When C_i near the SiO$_2$/4H-SiC interface, polar (0001) and (000-1) faces (4.5 Å into the amorphous SiO2 from interface 2, the C face, (000-1), of 4H-SiC against SiO2, bonded to 1 O + 1 Si at charge +2, bonded to 1 O + 2 Si at charge -2) is calculated with HSE (remark: one site in one model; shallow levels aren't counted; includes a wider rearrangement of the stack), the stable charge state q at E$_F$ = E$_V$ (4H-SiC) is 1 e and the equilibrium charge state at E$_F$ = E$_C$ in 4H-SiC is -1 e.